{"compound": "Ca2RhZn6", "space_group": "P-3m1", "method": "r2SCAN", "mean Bader charge (Ca) [e]": 1.36, "mean Bader charge (Rh) [e]": -1.16, "mean Bader charge (Zn) [e]": -0.26}
{"compound": "LaBiCu2O2S2", "space_group": "P4mm", "method": "HSE06", "theoretical band gap [eV]": 1.42}
{"compound": "Ca2Al3O6F", "space_group": "P-1", "method": "HSE06", "theoretical band gap [eV]": 6.31}
{"compound": "Na2SrNpBr8", "space_group": "P2/m", "method": "r²SCAN+rVV10 shifted to the HSE06 gap", "refractive index at long wavelengths": 1.81, "electronic permittivity": 3.29, "refractive index at 589 nm": 1.89, "birefringence at long wavelengths": 0.032, "birefringence at 589 nm": 0.016, "onset of direct absorption at 1 per μm [eV]": 2.35}
{"compound": "CoPdF6", "space_group": "R-3", "method": "r²SCAN+U", "shear modulus [GPa]": 31.0, "Young's modulus [GPa]": 75.1, "Poisson ratio": 0.21, "density [g/cm³]": 4.80, "hydrostatic bulk modulus [GPa]": 40.0, "universal anisotropy index": 2.8}
{"compound": "Sr3Zn2Sn4", "space_group": "C2/m", "method": "r2SCAN", "bulk modulus [GPa]": 41}
{"compound": "C10H32CuN2O14P4", "space_group": "P-1", "method": "r²SCAN+rVV10", "magnetic moment [μB per atom]": 0.02}
{"compound": "C10H10BCl3CuF4N2S2", "space_group": "P-1", "method": "r²SCAN+rVV10", "quadrupole coupling size (B) [MHz]": 0.263, "highest NQR line (B) [MHz]": 0.136}
{"compound": "LuTiF6", "space_group": "Immm", "method": "r²SCAN+U", "magnetic moment [μB per atom]": 0.12}
{"compound": "C10H8O5", "space_group": "P-1", "method": "r²SCAN+rVV10", "density [g/cm³]": 1.55}
{"compound": "Sc4ON", "space_group": "Imma", "method": "r2SCAN", "mean Bader charge (O) [e]": -1.61, "mean Bader charge (N) [e]": -2.15}
{"compound": "TaV2B", "space_group": "Cmcm", "method": "r2SCAN", "states at the Fermi level per eV per atom of its element (Ta 5d)": 0.41, "states at the Fermi level per eV per atom of its element (V 3d)": 1.02, "states at the Fermi level per eV per atom of its element (B 2p)": 0.10}
{"compound": "Li2OsO4", "space_group": "P-1", "method": "r2SCAN", "sizes of spin moments (with spin-orbit coupling, Os) [μB]": 0.65}
{"compound": "RbBaSb", "space_group": "P6_3/mmc", "method": "r²SCAN+rVV10", "gap slope with pressure [meV/GPa]": -52.3, "theoretical gap slope with log volume [eV]": 1.30, "theoretical least direct gap slope with log volume [eV]": -1.44, "hydrostatic bulk modulus [GPa]": 24.8}
{"compound": "LiEuIrH6", "space_group": "F-43m", "method": "r2SCAN", "sizes of spin moments (with spin-orbit coupling, Eu) [μB]": 6.67, "net spin moment (with spin-orbit coupling) [μB per formula unit]": 6.98}
{"compound": "C19H17BrO2", "space_group": "P-1", "method": "r²SCAN+rVV10", "electrons per atom (filled shells, C 2p)": 2.8, "band centre from the valence band top (filled shells, C 2p) [eV]": -4.33, "electrons per atom (filled shells, H 1s)": 0.7, "band centre from the valence band top (filled shells, H 1s) [eV]": -5.13, "electrons per atom (filled shells, O 2p)": 4.4, "band centre from the valence band top (filled shells, O 2p) [eV]": -3.70}
{"compound": "ordered Sr0.5Ca0.5CuF4", "space_group": "I-4", "method": "r2SCAN", "hole mass (in the ab plane) [m_e]": 24}
{"compound": "Mg4Sc3S8", "space_group": "C2/m", "method": "r2SCAN", "shear modulus [GPa]": 55.2, "Young's modulus [GPa]": 135, "Poisson ratio": 0.22, "density [g/cm³]": 2.89, "hydrostatic bulk modulus [GPa]": 81.7, "universal anisotropy index": 0.10}
{"compound": "Ba2Y(BO3)2Cl", "space_group": "P2_1/m", "method": "r2SCAN", "electron mass (along c) [m_e]": 0.77, "electron mass (normal to the bc plane) [m_e]": 1.2, "electron mass (along b) [m_e]": 1.4}
{"compound": "HfCo12B6", "space_group": "R-3m", "method": "r2SCAN", "nearest neighbours (Co–B) [Å]": 1.97, "nearest neighbours (Hf–B) [Å]": 2.94}
{"compound": "La3Au2In", "space_group": "P4/mmm", "method": "r2SCAN", "plasma frequency [eV]": 4.04, "rms Fermi velocity [×10⁵ m/s]": 4.95, "resistivity times mean free path [×10⁻¹⁶ Ω m²]": 16.6, "lowest plasma frequency [eV]": 3.97, "highest plasma frequency [eV]": 4.17, "resistivity times mean free path along best axis [×10⁻¹⁶ Ω m²]": 15.4}
{"compound": "ScCrF6", "space_group": "Fm-3m", "method": "r²SCAN+U", "gap slope with pressure [meV/GPa]": 22.1, "theoretical gap slope with log volume [eV]": -2.42, "theoretical least direct gap slope with log volume [eV]": -2.56, "log moment slope with log volume": 0.07, "hydrostatic bulk modulus [GPa]": 109}
{"compound": "NaAlSi3O8", "space_group": "Pc", "method": "r²SCAN + SOC", "r2SCAN gap with the coupling [eV]": 5.78}
{"compound": "Li3Sr2TaN4", "space_group": "Pnnm", "method": "r2SCAN", "electron density of states mass [m_e]": 1.3, "effective density of conduction states at 300 K [per cm³]": 3.9e+19, "distance to the next conduction band [eV]": 0.00, "hole mass [m_e]": 1.8, "hole density of states mass [m_e]": 3.5, "effective density of valence states at 300 K [per cm³]": 1.7e+20}